Calculations on a Ga atom (with a share of the trapped electrons; neighbours O at 1.88, 1.93 and 1.96 Å; nearest metal Zn at 2.66 Å; 1.68 Å from the defect) at an O vacancy (charge 0; the missing O was bonded to 1 Ga and 2 Zn; nearest metals Zn at 1.5 Å, Ga at 1.7 Å, Zn at 1.9 Å, Zn at 3.2 Å and Zn at 3.5 Å) in amorphous InGaZnO4 (cooled at 3 K/ps) with DFT (r2SCAN) (remark: a learned potential made the glass) yield a gain ΔNs in sphere-integrated s-state occupation, referenced to the same atom in the defect-free system of 0.10.